Simulation summary

## SiSn (space group No. 186), -2% biaxial strain parallel to (0001)
PET-OMAD-S (machine-learned potential) results
lowest zone-centre optic mode frequency (negative when imaginary): 24.53 cm^-1